Task: estimate the r²SCAN result for BeZnGe2As4 (I-4).
Answer: electronic part of the relative permittivity at the r²SCAN level 12.21

Q: What does r²SCAN give for GaMgAgSe3 (Cm)?
A: The electronic part of the relative permittivity at the r²SCAN level is 6.31.